[transition-state theory on HSE06-D3(BJ)//r2SCAN+rVV10] amorphous Al2O3 with 7.2 OH/nm², reaction MoCl5 → MoCl5* (between the inhibitors) at a full inhibitor layer of bis(dimethylamino)dimethylsilane (bound by SiMe2(NMe2)2 + H* → SiC4H12N* + C2H7N; 1.8 per nm²), 1.11 nm² surface unit cell, gas-phase pressure of 10 Pa (remark: not checked against measurements; from a constrained structure, not a true saddle; its electronic state is in doubt; one patch of a glass that a learned potential made; the slab has a lower form; the top may be a constrained point on the way into the layer; with estimated vibrations): log10 of the rate constant of the reaction from the adsorbed state in s⁻¹ (400 °C) = 10.7
[transition-state theory on rev-vdW-DF2//r2SCAN+rVV10] amorphous TiO2 with 4.1 OH/nm², reaction butanal → butanal* (bound by its C and its O), 1.46 nm² surface unit cell, gas-phase pressure of 10 Pa (remark: this method missed its lab check on sticking probabilities; one patch of a glass that a learned potential made; with estimated vibrations): log10 of the rate constant of the reaction from the adsorbed state in s⁻¹ (250 °C) = 8.1
[transition-state theory on HSE06-D3(BJ)//r2SCAN+rVV10] amorphous HfO2 with 6.7 OH/nm², reaction O-[C3H9Si]* + Hf(NMe2)4 → O-Hf(NMe2)3* + [C3H9Si]NMe2 (Hf(NMe2)4 = tetrakis(dimethylamido)hafnium) at a full inhibitor layer of chlorotrimethylsilane (bound by SiMe3Cl + H* → SiC3H9* + HCl; 2.5 per nm²), 1.19 nm² surface unit cell, gas-phase pressure of 10 Pa (remark: not checked against measurements; an unconfirmed saddle; one patch of a glass that a learned potential made; other bonds change too; with estimated vibrations): log10 of the rate constant of the reaction from the adsorbed state in s⁻¹ (250 °C) = -12.1
[transition-state theory on rev-vdW-DF2//r2SCAN+rVV10] pristine W(110), reaction Hf(NMe2)4 → Hf(NMe2)3* + NMe2* (Hf(NMe2)4 = tetrakis(dimethylamido)hafnium) at a full inhibitor layer of HCOOH (bound by HCOOH → CHO2* + ½ H2; 7.4 per nm²), less one molecule per cell,, 1.48 nm² surface unit cell, gas-phase pressure of 10 Pa (remark: not checked against measurements; the inhibitors move aside, over an unknown barrier; with estimated vibrations): log10 of the rate constant of the reaction from the adsorbed state in s⁻¹ (250 °C) = -8.3
[transition-state theory on rev-vdW-DF2//r2SCAN+rVV10] bare TiN(100) slab, reaction EtOH → C2H5O* + H* (by C-H scission, with the H going to the surface's N; EtOH = ethanol), 1.16 nm² surface unit cell, gas-phase pressure of 10 Pa (remark: this method missed its lab check on sticking probabilities; with estimated vibrations): log10 of the rate constant of the reaction from the adsorbed state in s⁻¹ (250 °C) = 1.9
[transition-state theory on rev-vdW-DF2//r2SCAN+rVV10] pristine Ru(0001), reaction Ru(tmm)(CO)3 → C7H5O3Ru* + H* (by C-H scission; Ru(tmm)(CO)3 = tricarbonyl(trimethylenemethane)ruthenium) at a full inhibitor layer of N,N-dimethylaniline (bound by PhNMe2 → C8H10N* + ½ H2; 1.9 per nm²), 1.57 nm² surface unit cell, gas-phase pressure of 10 Pa (remark: not checked against measurements; the inhibitors move aside, over an unknown barrier; with estimated vibrations): log10 of the rate constant of the reaction from the adsorbed state in s⁻¹ (250 °C) = -3.1
[transition-state theory on optB88-vdW//r2SCAN+rVV10] bare Cu(111), reaction [C2F3O2]* + HfCl4 → Cl* + [C2F3O2]HfCl3* at a full inhibitor layer of CF3COOH (bound by CF3COOH → C2O2F3* + ½ H2; 6.1 per nm²), less one molecule per cell,, 1.48 nm² cell, gas at 10 Pa (remark: not checked against measurements; from a constrained structure, not a true saddle; the top may be a constrained point on the way into the layer; with estimated vibrations): log10 of the rate constant of the reaction from the adsorbed state in s⁻¹ (250 °C) = 8.3
[transition-state theory on ωB97M-V//r2SCAN+rVV10] amorphous SiO2 with 4.1 OH/nm², reaction [C2H3O2]* + HfI4 → I* + [C2H3O2]HfI3 at a full inhibitor layer of acetic acid (bound by AcOH + OH* → C2H3O2* + H2O; 3.4 per nm²), 1.45 nm² surface unit cell, gas-phase pressure of 10 Pa (remark: not checked against measurements; one patch of a glass that a learned potential made; the slab has a lower form; with estimated vibrations): log10 of the rate constant of the reaction from the adsorbed state in s⁻¹ (250 °C) = -6.9
[transition-state theory on optB88-vdW//r2SCAN+rVV10] pristine Pt(111), reaction [C5H14NSi]* + Hf(NMe2)4 → NMe2* + [C5H14NSi]Hf(NMe2)3* (Hf(NMe2)4 = tetrakis(dimethylamido)hafnium) at a full inhibitor layer of (dimethylamino)trimethylsilane (bound by SiMe3(NMe2) → SiC5H14N* + ½ H2; 1.8 per nm²), 1.67 nm² surface unit cell, gas-phase pressure of 10 Pa (remark: not checked against measurements; with estimated vibrations): log10 of the rate constant of the reaction from the adsorbed state in s⁻¹ (250 °C) = -6.3
[transition-state theory on HSE06-D3(BJ)//r2SCAN+rVV10] amorphous Si3N4 surface with 4.3 NH2 nm⁻² and 4.3 NH nm⁻², reaction N-H* + WCl5 → N-WCl4* + HCl at a full inhibitor layer of acetic acid (bound by AcOH + NH2* → C2H3O2* + NH3; 4.3 per nm²), 1.16 nm² surface unit cell, gas-phase pressure of 10 Pa (remark: not checked against measurements; its edge-sharing tetrahedra may be unusually reactive; one patch of a glass that a learned potential made; the slab has a lower form; with estimated vibrations): log10 of the rate constant of the reaction from the adsorbed state in s⁻¹ (400 °C) = 0.0
[transition-state theory on rev-vdW-DF2//r2SCAN+rVV10] pristine Mo(110), reaction GaMe3 → C3H8Ga* + H* (by C-H scission; GaMe3 = trimethylgallium) at a full inhibitor layer of aniline (bound by aniline → C6H6N* + ½ H2; 2.6 per nm²), 1.54 nm² surface unit cell, gas-phase pressure of 10 Pa (remark: not checked against measurements; the inhibitors move aside, over an unknown barrier; with estimated vibrations): log10 of the rate constant of the reaction from the adsorbed state in s⁻¹ (250 °C) = -7.0
[transition-state theory on optB88-vdW//r2SCAN+rVV10] hydroxylated (-111) surface of monoclinic ZrO2, with 4.5 bridging OH groups per nm², reaction O-H* + Ru(tmm)(CO)3 → O-Ru(CO)3(tmm·H)* (Ru(tmm)(CO)3 = tricarbonyl(trimethylenemethane)ruthenium) at a full inhibitor layer of butylphosphonic acid (bound by BuPO3H2 + OH* → PC4H10O3* + H2O; 4.5 per nm²), 1.33 nm² surface unit cell, gas-phase pressure of 10 Pa (remark: not checked against measurements; a structure isn't fully relaxed; from a constrained structure, not a true saddle; other bonds change too; the reference layer relaxed to a lower form; with estimated vibrations): log10 of the rate constant of the reaction from the adsorbed state in s⁻¹ (250 °C) = -57.4
[transition-state theory on optB88-vdW//r2SCAN+rVV10] bare Co(0001), reaction Hacac → acac* + H* (by O-H scission; Hacac = acetylacetone (enol)), 0.84 nm² cell, gas at 10 Pa (remark: r2SCAN+rVV10 missed its lab check on sticking probabilities; with estimated vibrations): log10 of the rate constant of the reaction from the adsorbed state in s⁻¹ (250 °C) = 8.2
[transition-state theory on HSE06-D3(BJ)//r2SCAN+rVV10] SiC (4H polytype, (0001) surface, one H bound to each top Si), reaction Si-H* + SiMe3(NMe2) → Si-NMe2* + SiHMe3 (SiMe3(NMe2) = (dimethylamino)trimethylsilane), 0.98 nm² surface unit cell, gas-phase pressure of 10 Pa (remark: r2SCAN+rVV10 missed its lab check on sticking probabilities; on the hexagonally stacked one of this polytype's two terraces; with estimated vibrations): log10 of the rate constant of the reaction from the adsorbed state in s⁻¹ (250 °C) = -21.9
[transition-state theory on optB88-vdW//r2SCAN+rVV10] amorphous Ta2O5 with 4.7 OH/nm², reaction [C5H7O2]* + Ru(tmm)(CO)3 → [C5H7O2]Ru(tmm)(CO)2* + CO (Ru(tmm)(CO)3 = tricarbonyl(trimethylenemethane)ruthenium) at a full inhibitor layer of acetylacetone (enol) (bound by Hacac + OH* → C5H7O2* + H2O; 3.1 per nm²), 1.27 nm² surface unit cell, gas-phase pressure of 10 Pa (remark: not checked against measurements; an unconfirmed saddle; one patch of a glass that a learned potential made; the slab has a lower form; with estimated vibrations): log10 of the rate constant of the reaction from the adsorbed state in s⁻¹ (250 °C) = -7.7
[transition-state theory on rev-vdW-DF2//r2SCAN+rVV10] amorphous MoO3 with 4.1 OH per nm² (a model of molybdenum's native oxide), reaction O-H* + Ru(EtCp)(NC4H4) → O-Ru(NC4H4)* + EtCpH (Ru(EtCp)(NC4H4) = (ethylcyclopentadienyl)(pyrrolyl)ruthenium), 1.46 nm² cell, gas at 10 Pa (remark: this method missed its lab check on sticking probabilities; one patch of a glass that a learned potential made; with estimated vibrations): log10 of the rate constant of the reaction from the adsorbed state in s⁻¹ (250 °C) = -2.4